Calculated properties

amorphous HfO2 surface with 6.7 F atoms per nm², reaction Hf(NMe2)4 → Hf(NMe2)3* + NMe2* (Hf(NMe2)4 = tetrakis(dimethylamido)hafnium), 1.19 nm² supercell, gas pressure 10 Pa / transition-state theory on r2SCAN+rVV10 (remark: this method missed its lab check on sticking probabilities; a lower path may exist; one patch of a glass that a learned potential made; the saddle may be that of another motion; the slab has a lower form) / activation energy of the reaction from the adsorbed state, from the local Arrhenius slope at 250 °C: 1.33 eV / log10 of the pre-exponential factor for the reaction from the adsorbed state in s⁻¹ at 250 °C: 15.4 / log10 of the rate constant from the adsorbed state in s⁻¹ at 250 °C: 2.6 / log10(k_rev/s⁻¹) at 250 °C: -0.1 / base-10 logarithm of the per-site forward rate in s⁻¹ at 250 °C, assuming no reverse reaction: 2.6
bare Cu(111), reaction C4H3S* + H2O → thiophene + OH* at a full inhibitor layer of thiophene (bound by thiophene → C4H3S* + ½ H2; 4.7 per nm²), 1.48 nm² cell / r2SCAN+rVV10 (remark: this method missed its lab check on layers' densities and losses; the reference surface relaxed to a lower form; the surface rearranged as it relaxed) / E(adsorbed products) − E(separated reactants): -0.78 eV / ΔE_rxn (separated reactants → separated products): -0.14 eV / ΔE_des (gaseous product): 0.64 eV
NiAl(110) (clean surface), reaction HfCp(NMe2)3 → C11H22HfN3* + H* (by C-H scission; HfCp(NMe2)3 = (cyclopentadienyl)tris(dimethylamido)hafnium), 0.92 nm² supercell, gas pressure 10 Pa / transition-state theory on optB88-vdW//r2SCAN+rVV10 (remark: r2SCAN+rVV10 missed its lab check on sticking probabilities; crowded by its periodic images) / activation energy of the reaction from the adsorbed state, from the local Arrhenius slope at 250 °C: 1.21 eV / log10 of the rate constant from the adsorbed state in s⁻¹ at 250 °C: 3.7
Ge(100)-(2×1):H with one H per dimer atom, reaction Ge-H* + SiCl4 → Ge-SiCl3* + HCl, cell footprint 1.28 nm² / rev-vdW-DF2//r2SCAN+rVV10 (remark: r2SCAN+rVV10 missed its lab check on barriers) / E_TS − E_IS, with the adsorbed state as initial state (IS): 1.59 eV / ΔE‡ relative to the separated reactants: 1.30 eV
bare Co(0001), reaction Hf(NMe2)4 → C8H23HfN4* + H* (by C-H scission; Hf(NMe2)4 = tetrakis(dimethylamido)hafnium) at a full inhibitor layer of butanal (bound by butanal → C4H7O* + ½ H2; 6.1 per nm²), less one molecule per cell,, 1.47 nm² cell / r2SCAN+rVV10 (remark: an unconfirmed saddle; the inhibitors move aside, over an unknown barrier; the reference layer relaxed to a lower form) / Bader charge of the reacting Co atom at the transition state: 0.05 e / Bader charge of the reacting C atom at the transition state: 0.55 e / Bader charge of the reacting H atom at the transition state: -0.23 e
bare Pt(111), H2O adsorbed on a full inhibitor layer of ethanol (bound by EtOH → C2H5O* + ½ H2; 4.2 per nm²), 1.67 nm² cell / rev-vdW-DF2//r2SCAN+rVV10 (remark: r2SCAN+rVV10 missed its lab check on layers' densities and losses) / non-dissociative adsorption energy (negative if bound): -0.62 eV
bare Mo(110) surface, reaction Ta(NtBu)(NMe2)3 → C10H26N4Ta* + H* (by C-H scission; Ta(NtBu)(NMe2)3 = (tert-butylimido)tris(dimethylamido)tantalum) at a full inhibitor layer of (dimethylamino)trimethylsilane (bound by SiMe3(NMe2) → SiC5H14N* + ½ H2; 2.0 per nm²), 1.54 nm² supercell, gas pressure 10 Pa / transition-state theory on optB88-vdW//r2SCAN+rVV10 (remark: not checked against measurements; a product has no bond to the surface, and might desorb; assumes that the H is carried off; with estimated vibrations) / log10 of the net turnover frequency in s⁻¹ at 150 °C, neglecting competing reactions: -11.8 / log10 of the net turnover frequency in s⁻¹ at 250 °C, neglecting competing reactions: -10.8 / log10 of the net turnover frequency in s⁻¹ at 350 °C, neglecting competing reactions: -10.0
amorphous SiO2 with 4.1 OH per nm², reaction [C8H17O3P]H* + Hf(NMe2)4 → [C8H17O3P]Hf(NMe2)3* + HNMe2 (Hf(NMe2)4 = tetrakis(dimethylamido)hafnium) at a full inhibitor layer of octylphosphonic acid (bound by OctPO3H2 + OH* → PC8H18O3* + H2O; 4.1 per nm²), 1.45 nm² cell / HSE06-D3(BJ)//r2SCAN+rVV10 (remark: not checked against measurements; one patch of a glass that a learned potential made; the slab has a lower form) / ΔE‡ relative to the separated reactants: 1.40 eV / E_TS − E_IS, with the adsorbed state as initial state (IS): 2.14 eV
bare Ru(0001) surface, reaction [C6H6N]* + Al(iBu)3 → iBu* + [C6H6N]Al(iBu)2* (Al(iBu)3 = triisobutylaluminium) at a full inhibitor layer of aniline (bound by aniline → C6H6N* + ½ H2; 1.9 per nm²), 1.57 nm² supercell, gas pressure 10 Pa / transition-state theory on optB88-vdW//r2SCAN+rVV10 (remark: not checked against measurements; a higher saddle may lie on the way; an unconfirmed saddle; the product can fall back, so it assumes a further step that takes 1 s; with estimated vibrations) / log10 of the net turnover frequency in s⁻¹ at 150 °C, neglecting competing reactions: -7.7 / log10 of the net turnover frequency in s⁻¹ at 250 °C, neglecting competing reactions: -6.2 / log10 of the net turnover frequency in s⁻¹ at 350 °C, neglecting competing reactions: -5.2
rutile SnO2(110) with 4.7 nm⁻² terminal OH and 4.7 nm⁻² bridging OH, reaction O-H* + MoOCl4 → O-MoOCl3* + HCl, 1.29 nm² supercell, gas pressure 10 Pa / transition-state theory on rev-vdW-DF2//r2SCAN+rVV10 (remark: not checked against measurements; a lower, reacted state exists; other bonds change too; sensitive to the slab's thickness) / Arrhenius activation energy for desorption of the gaseous product at 250 °C: 0.36 eV / log10[k_des(product) (s⁻¹)] at 250 °C: 11.1
Si0.5Ge0.5(100) carrying OH on the Si and H on the Ge of each dimer, alternately on either side of the row, reaction MoOCl4 → MoOCl3* + Cl* (opening one of the surface's Si-Ge bonds), cell footprint 1.22 nm² / r2SCAN+rVV10 (remark: this method missed its lab check on barriers; a lower path may exist; one random arrangement of the alloy; the saddle covers only part of the step; the saddle may be that of another motion) / ΔE‡ relative to the separated reactants: -0.53 eV
TiN(100) (clean surface), (cyclopentadienyl)indium adsorbed on a full inhibitor layer of aniline (bound by aniline → C6H6N* + ½ H2; 4.5 per nm²), 1.78 nm² supercell, gas pressure 10 Pa / transition-state theory on rev-vdW-DF2//r2SCAN+rVV10 (remark: not checked against measurements; its electronic state is in doubt; with estimated vibrations) / log10 of the equilibrium fractional coverage by the intact molecule at 250 °C, ignoring reactions: -10.5
bare W(110) surface, tetrakis(dimethylamido)hafnium adsorbed on a full inhibitor layer of 1-octanethiol (bound by OctSH → C8H17S* + ½ H2; 6.1 per nm²), less one molecule per cell,, 1.48 nm² supercell, gas pressure 10 Pa / transition-state theory on rev-vdW-DF2//r2SCAN+rVV10 (remark: not checked against measurements; with estimated vibrations) / log10 of the equilibrium fractional coverage by the intact molecule at 250 °C, ignoring reactions: -11.1
amorphous Si3N4 with 4.3 F and 4.3 NH per nm², reaction N-H* + Ru(PhEt)(Et-chd) → N-Ru(PhEt)(Et-chd·H)* (Ru(PhEt)(Et-chd) = (1-ethyl-1,4-cyclohexadiene)(ethylbenzene)ruthenium), 1.16 nm² cell, gas at 10 Pa / transition-state theory on rev-vdW-DF2//r2SCAN+rVV10 (remark: this method missed its lab check on sticking probabilities; a lower path may exist; crowded by its periodic images; its edge-sharing tetrahedra may be unusually reactive; one patch of a glass that a learned potential made; the saddle may be that of another motion; the slab has a lower form; with estimated vibrations) / log10 of the rate constant from the adsorbed state in s⁻¹ at 250 °C: -3.1
Si(100)-(2×1), with one OH and one H on each dimer, and every OH on the same side of the row, reaction Si-H* + RuO4 → Si-(RuO4·H)*, 1.18 nm² cell / r2SCAN+rVV10 (remark: not checked against measurements; a structure isn't fully relaxed; its electronic state is in doubt; other bonds change too) / E(adsorbed products) − E(separated reactants): -3.47 eV
wurtzite CoO(0001) with 5.7 bridging OH per nm² (a model of cobalt's native oxide), reaction [C4H9O3P]* + Ru(tmm)(CO)3 → [C4H9O3P]Ru(tmm)(CO)2* + CO (Ru(tmm)(CO)3 = tricarbonyl(trimethylenemethane)ruthenium) at a full inhibitor layer of butylphosphonic acid (bound by BuPO3H2 → PC4H10O3* + H*; 2.8 per nm²), less one molecule per cell,, 1.40 nm² cell, gas at 10 Pa / transition-state theory on optB88-vdW//r2SCAN+rVV10 (remark: not checked against measurements; an unconfirmed saddle; this method nearly closes the oxide's gap; with estimated vibrations) / log10 of the rate constant from the adsorbed state in s⁻¹ at 250 °C: -4.7
uncovered cubic TaN(100) in a distorted form, pyridine adsorbed, cell footprint 1.54 nm² / RPBE//r2SCAN+rVV10 (remark: not checked against measurements; a structure isn't fully relaxed; its electronic state is in doubt; the ideal slab's distortion is peculiar to this cell) / non-dissociative adsorption energy (negative if bound): -0.58 eV
native oxide of tungsten, modeled as amorphous WO3 with 4.1 OH per nm², MoO2Cl2 adsorbed on a full inhibitor layer of butylphosphonic acid (bound by BuPO3H2 + OH* → PC4H10O3* + H2O; 1.4 per nm²), less one molecule per cell,, 1.46 nm² supercell, gas pressure 10 Pa / transition-state theory on r2SCAN+rVV10 (remark: not checked against measurements; one patch of a glass that a learned potential made; with estimated vibrations) / log10 of the equilibrium fractional coverage by the intact molecule at 400 °C, ignoring reactions: -7.5
Cu2O(100) with 5.6 bridging OH per nm² (a model of copper's native oxide), carrying the product of O-H* + CoCp2 → O-Co(C5H5)* + CpH, reaction Co(C5H5)* + H2 → CoH(C5H5)* + H* (with that H on an atom that held the fragment), cell footprint 1.43 nm² / r2SCAN+rVV10 (remark: the precursor's own reaction is doubtful) / d_TS(H–O) of the bond formed in the reaction: 1.26 Å / d_TS(Co–H) of the bond formed in the reaction: 1.59 Å / H-H separation in the transition state, bond broken in the reaction: 1.04 Å / lower limit on the imaginary-mode wavenumber at the TS: 1097 cm^-1 / ZPE(TS) − ZPE(separated reactants): 0.10 eV
Ru(chd)(CO)2*-decorated amorphous Ta2O5 (4.7 OH per nm²), made by Ru(chd)(CO)3 → Ru(chd)(CO)2* + CO, reaction Ru(chd)(CO)2* + H2 → RuH(CO)2(chd·H)* (and then RuC8H10O2 leaves to the gas), 1.27 nm² supercell, gas pressure 10 Pa / transition-state theory on HSE06-D3(BJ)//r2SCAN+rVV10 (remark: not checked against measurements; a higher saddle may lie on the way; a lower path may exist; one patch of a glass that a learned potential made; the precursor's own reaction is doubtful; the saddle may be that of another motion; the slab has a lower form) / log10 of the rate constant from the adsorbed state in s⁻¹ at 250 °C: 3.5
amorphous Al2O3 with 7.2 OH/nm², bis(acetylacetonato)dioxomolybdenum adsorbed on a full inhibitor layer of acetylacetone (enol) (bound by Hacac + OH* → C5H7O2* + H2O; 3.6 per nm²), less one molecule per cell,, 1.11 nm² supercell, gas pressure 10 Pa / transition-state theory on optB88-vdW//r2SCAN+rVV10 (remark: not checked against measurements; crowded by its periodic images; one patch of a glass that a learned potential made; the slab has a lower form; with estimated vibrations) / log10 of the equilibrium fractional coverage by the intact molecule at 250 °C, ignoring reactions: -2.2